Computed values

[r²SCAN+rVV10] ZnSnSbAs (Cc): bulk over shear modulus = 1.84, longitudinal sound speed = 4.16 km/s, transverse sound speed = 2.33 km/s, mean sound speed = 2.60 km/s, Debye temperature = 255 K, minimum lattice thermal conductivity = 0.53 W/(m K)
[r²SCAN+rVV10] PbCl3 (Pmmn): mean Bader basin volume (Pb) = 22.7 Å³, mean Bader basin volume (Cl) = 28.2 Å³
[r2SCAN] Rh4Sn3Si (Pm): states at Fermi level with spin-orbit coupling = 0.39 per eV per atom
[r2SCAN] ScBe5 (P6/mmm): states at the Fermi level = 0.24 per eV per atom
[r²SCAN+rVV10] Sr2AgN (R-3m): bulk modulus = 42 GPa
[r²SCAN+rVV10] Pd2Te3Se (C2/m): electrons per atom (filled shells, Pd 4d) = 9.0, band centre from the Fermi level (filled shells, Pd 4d) = -4.00 eV, electrons per atom (filled shells, Te 5s) = 1.9, band centre from the Fermi level (filled shells, Te 5s) = -11.57 eV, electrons per atom (filled shells, Te 5p) = 4.1, band centre from the Fermi level (filled shells, Te 5p) = -3.16 eV
[r2SCAN] Pd8Zn2S (Immm): reflectance (450 nm) = 52 %, reflectance (550 nm) = 58 %, reflectance (633 nm) = 58 %, reflectance (650 nm) = 58 %
[r2SCAN] BaSr5Mg6 (Cmmm): mean Bader basin volume (Ba) = 35.5 Å³, mean Bader basin volume (Sr) = 26.0 Å³, mean Bader basin volume (Mg) = 47.9 Å³
[r2SCAN] MgNi2RhB (P4/mmm): field gradient Vzz (Mg) = 0.78 ×10²¹ V/m², field gradient's asymmetry (Mg) = 0.00, quadrupole coupling size (Mg) = 3.77 MHz, highest NQR line (Mg) = 1.13 MHz, field gradient Vzz (Ni) = 2.59 ×10²¹ V/m², field gradient's asymmetry (Ni) = 0.49
[r²SCAN+rVV10] Dy2CdS4 (Fd-3m): bulk modulus = 72 GPa
[r2SCAN] Fe11Ge5 (P4/mmm): mean Bader basin volume (Fe) = 11.5 Å³, mean Bader basin volume (Ge) = 15.0 Å³
[r2SCAN] ZrRuC (P-62m): volume = 12.6 Å³ per atom